* reaction Ru(C2H5)Cp(CO)2* → Ru(cyclo[CCHCHCHCH])(C2H5)(CO)2* + H* on Ru(0001) precovered with 7.5 CO per nm², 1.59 nm² cell: harmonic transition-state theory on RPBE//rev-vdW-DF2 (remark: may be too fast, as any rise to the separated fragments isn't counted; the reactant is unbound in this method, so this means little) log10 of the forward rate constant in s⁻¹ at 200 °C 6.1, log10 of the forward rate constant in s⁻¹ at 300 °C 7.2, log10 of the forward rate constant in s⁻¹ at 400 °C 8.0
* H-transfer step from adsorbed CH$_2$C(O)CHCC to the Rh(100) surface, CH$_2$C(O)CHCC* → CHC(O)CHCC* + H*: harmonic transition-state theory on optB88-vdW//rev-vdW-DF2 (remark: the same calculation in rev-vdW-DF2 missed its lab check on barriers) log10 of the forward rate constant in s⁻¹ at 200 °C 4.4, log10 of the forward rate constant in s⁻¹ at 300 °C 6.0, log10 of the forward rate constant in s⁻¹ at 400 °C 7.2, base-10 logarithm of the per-site reverse rate constant in s⁻¹ at 300 °C and unit coverages 8.6
* CH$_3$CH$_2$I* → CH$_3$CHI* + H* step on an Ir(111) slab with 2.5 Me-amd per nm² already adsorbed, 1.61 nm² cell, Me-amd: N,N'-dimethylacetamidinate: harmonic transition-state theory on optB88-vdW//rev-vdW-DF2 (remark: the same calculation in rev-vdW-DF2 missed its lab check on clean surfaces' barriers) log10 of the forward rate constant in s⁻¹ at 200 °C 1.2, log10 of the forward rate constant in s⁻¹ at 300 °C 3.0, log10 of the forward rate constant in s⁻¹ at 400 °C 4.4, base-10 logarithm of the per-site reverse rate constant in s⁻¹ at 300 °C and unit coverages 1.3